an In₀.₆₈₇₅Ga₀.₃₁₂₅As₀.₃₇₅P₀.₆₂₅/Al₀.₃₇₅In₀.₆₂₅As heterostructure (substrate: InP(001)) was studied in HSE06 + SOC, where its conduction-band offset (Al0.375In0.625As minus In0.6875Ga0.3125As0.375P0.625) equals 0.166 eV, its valence-band offset (In0.6875Ga0.3125As0.375P0.625 minus Al0.375In0.625As) equals -0.054 eV, its calculated band gap Eg of In₀.₆₈₇₅Ga₀.₃₁₂₅As₀.₃₇₅P₀.₆₂₅ equals 1.037 eV and its calculated band gap Eg of Al0.375In0.625As equals 1.149 eV.

a monoclinic hafnium oxide (111̄)/hexagonal cadmium sulfide (101̄0) stack was studied in r2SCAN+rVV10 with HSE06 band edges, where its valence-band offset (HfO₂ minus CdS) equals -1.83 eV and its conduction-band offset (HfO₂ minus CdS) equals 1.64 eV.

Within r2SCAN+rVV10, Pm-3m LaAlO3(110) on I41/a BaWO4(101) is found to have an ideal work of separation (W_sep) of 0.83 J/m2, a shortest nearest-neighbor distance across the interface of 2.06 Å and a potential step due to the interface dipole of 3.11 eV.

Within r2SCAN+rVV10, a B3 aluminum antimonide (110)/cubic zinc telluride (110) stack is found to have a valence-band offset (AlSb minus ZnTe) of 0.43 eV.

Within DFT-r2SCAN, a crystalline rhenium electrode on a-Al₂O₃, interfacial oxygen 2 nm⁻² (remark: a learned potential made the glass; this method failed its lab check) is found to have a metal gate effective work function of 4.666 eV.

Within DFT-r2SCAN, a crystalline HfMoN₂ electrode on a-HfO₂, interfacial oxygen 2 nm⁻² (remark: a learned potential made the glass; this method failed its lab check) is found to have a metal gate effective work function of 4.068 eV.

Within r2SCAN+rVV10, zirconium(0001) bonded to Ti-ended pentatitanium trisilicide (0001) (Mn5Si3 structure) is found to have a metal–substrate distance of 1.53 Å.

Within r2SCAN with HSE06 band edges, a Tl₃Ni electrode on a-Al₂O₃ (remark: a learned potential made the glass; doubtful) is found to have a p-type SBH of 4.50 eV.

an orthorhombic vanadium monoboride (010)/tetragonal BaHfN₂(001) stack was studied in r2SCAN+rVV10 with HSE06 band edges (remark: this method failed a lab check: a barrier's change between two metals on one substrate), where its n-type SBH equals -0.04 eV and its p-type SBH equals 2.18 eV.

Within DFT-r2SCAN, the hafnium nitride/3C-SiC(110) metal-semiconductor junction is found to have an interfacial energy of 1.67 J/m2.

Within r2SCAN+rVV10 with HSE06 band edges, a cubic ScPt₃(111)/quartz-type aluminum arsenate (0001) stack (remark: this method failed a lab check: a barrier's change between two metals on one substrate) is found to have an n-type SBH of 1.74 eV and a p-type SBH of 4.50 eV.

Within r2SCAN with HSE06 band edges, Ag3Sn on Si(110) (remark: this method failed its lab check) is found to have an n-type SBH of 0.67 eV and a p-type SBH of 0.45 eV.

Within r2SCAN+rVV10, cubic lead selenide (110) covered by cubic cesium tellurium chloride (110) is found to have an ideal work of separation (W_sep) of 0.38 J/m2, a shortest nearest-neighbor distance across the interface of 2.53 Å and a potential step due to the interface dipole of 0.12 eV.

PtTe/single-layer bismuth oxyiodide was studied in r2SCAN+rVV10, where its work per unit area to rigidly separate the interface equals 0.252 J/m2, its interlayer spacing at the contact equals 3.642 Å, its contact work function equals 4.776 eV and its change in vacuum level upon adsorption of the 2D material equals -0.043 eV.

Within r2SCAN+rVV10 with HSE06 band edges, a scheelite-type calcium tungstate (001)/rhombohedral Bi₂Te₂Se(0001) stack is found to have a valence-band offset (CaWO₄ minus Bi₂Te₂Se) of -3.00 eV.

the Nb₃Pt/gallium antimonide (100) metal-semiconductor junction was studied in r2SCAN with HSE06 band edges (remark: this method failed its lab check), where its n-type SBH equals 0.28 eV and its p-type SBH equals 0.25 eV.